DFT results

rVV10 gives trigonal H2AsPZrO6 in P3, No. 143 an electron effective mass of 2.19 m0.
HISS predicts that In2GaN3 in Pm has an electron effective mass of 0.15 m0.